Calculated properties

Ag2 Ga3 Li1 O6 in C2/m
functional: SevenNet-l3i5 (machine-learned potential)
remark: doubtful: the cell and its end members may not have kept one structure
alloy formation enthalpy from the R-3m parent compounds AgGaO2 and LiGaO2: 70.22 meV atom⁻¹